DFT results

Q: What does r2SCAN give for BaPtZn2 (Cmcm, #63)?
A: The elastic constant (C11) is 102 GPa, the elastic constant (C12) is 29.1 GPa, the elastic constant (C13) is 60.5 GPa, the elastic constant (C22) is 79.9 GPa, the elastic constant (C23) is 30.5 GPa and the elastic constant (C33) is 77.8 GPa.

Task: estimate the r2SCAN result for ScMgAu4 (C2/m).
Answer: elastic constant (C46) -8.1 GPa

Task: estimate the r2SCAN result for Y2Rh5Ga2Sb (P4/mbm, #127).
Answer: elastic constant (C11) 220 GPa, elastic constant (C12) 116 GPa, elastic constant (C13) 119 GPa, elastic constant (C33) 247 GPa, elastic constant (C44) 58.2 GPa and elastic constant (C66) 79.2 GPa

Task: estimate the r2SCAN+rVV10 result for Ba2HgSb2 (Cmc21, #36).
Answer: elastic constant (C11) 71.4 GPa, elastic constant (C12) 27.5 GPa, elastic constant (C13) 24.7 GPa, elastic constant (C22) 52.6 GPa, elastic constant (C23) 23.4 GPa and elastic constant (C33) 36.1 GPa